Simulation summary

Compound  Symmetry  System  Theory  Remark  Result
Ru₅Pt₃  Pmm2  neutral vacant Ru site (site 1 of 5), 32-atom cell, Pt-rich  DFT (PBE)  -  ΔEf 1.74 eV
Bi₃SbTe₆  -  sheet  r2SCAN meta-GGA  -  E_vac − E_CBM 4.34 eV
Hf₄Zr₄C₃N₅  P1  neutral vacant Zr site (site 2 of 4), 32-atom cell  DFT (PBEsol)  -  near-Fermi-level density of states (DOS, window half-width ≈ 0.4 eV) 0.208 states/eV per atom
CsCl-type ScRu  -  -  AM05  -  near-Fermi-level density of states (DOS, window half-width ≈ 0.2 eV) 0.996 states/eV per atom
Y₃In₂N₅  R-3m  Pb incorporated on the In sublattice, 1 in 6  DFT (PBE)  -  total spin magnetic moment of the cell 0.938 Bohr magnetons; largest on-site spin moment 0.138 Bohr magnetons
Cu₂MnSn  Cmcm  (001) slab, 8.6 Å film  MACE-MPA-0 (machine-learned potential)  -  surface energy per unit area 0.94 J/m^2
ordered Cd₀.₅Zn₀.₅O  R3m  (11-20) slab, 3.4 Å film  DFT (PBE)  -  E_vac − E_CBM 3.97 eV
geikielite (MgTiO3)  R-3  (0001) surface, 4.6 Å film  DFT (PBEsol)  -  E_vac − E_CBM 1.55 eV
CdSnSiGeO₇  P1  -  PBE+D3(BJ)  doubtful  hole effective mass mh* harmonically averaged over directions 2.827 m0
aluminium  -  (110) film, about 10 Å thick, with Cu for the outermost Al  DFT-LDA  -  WF 4.61 eV
TiNbRu₄Al₂  R-3m  (11-20) slab, 8.6 Å film  DFT (PBEsol)  -  WF 4.66 eV
Ag3Ge  P-6m2  (11-20) surface, 5.7 Å film  DFT-LDA  -  WF 4.68 eV